Computed values

At the r2SCAN meta-GGA level, Zr4Si3Sb5 (space group P-4m2) shows a theoretical band gap of 0.00 eV.
According to r²SCAN+rVV10, Zr2CoCuSn2 (space group P3m1) has a theoretical band gap of 0.00 eV.
According to HSE06 with spin-orbit coupling, BaZnP₂O₇ (space group #2) has a theoretical band gap of 6.59 eV.
According to HSE06 hybrid DFT, Sr3WO6 (space group R-3) has a theoretical band gap of 4.81 eV.
According to HSE06 hybrid DFT, Ba₂SiS₄ (space group #62) has a theoretical band gap of 4.08 eV.
According to r2SCAN meta-GGA, V₄GaSnC₂ (space group #59) has a theoretical band gap of 0.00 eV.
According to GW (G₀W₀@r²SCAN), Bi₃InTe₆ (space group #160) (start: r²SCAN) has a theoretical band gap of 0.54 eV.
At the HSE06 hybrid DFT level, SrCuTeF (space group #129) shows a theoretical band gap of 2.52 eV.
At the HSE06 hybrid DFT level, Ba7SrRu16O48 (space group P-31m) shows a theoretical band gap of 2.30 eV.
At the HSE06 hybrid DFT level, BeHgGe₂P₄ (space group #82) shows a theoretical band gap of 1.60 eV.
At the HSE06 hybrid DFT level, CaHf₄Se₈ (space group #166) shows a theoretical band gap of 0.00 eV.
According to r2SCAN meta-GGA, Co₃Ir₅ (space group #15) has a theoretical band gap of 0.00 eV.